Compound  Space group  Functional  Remark  Electronic DOS in a window of about ±0.2 eV centered on the Fermi energy [states/eV per atom]
NiAl₄  R3̄m, rhombohedral  vdW-DF2  doubtful: it relaxed to a cell whose proportions differ from the given one's by over 8%  0.447
V₅In  Cmmm, orthorhombic  TM  -  0.801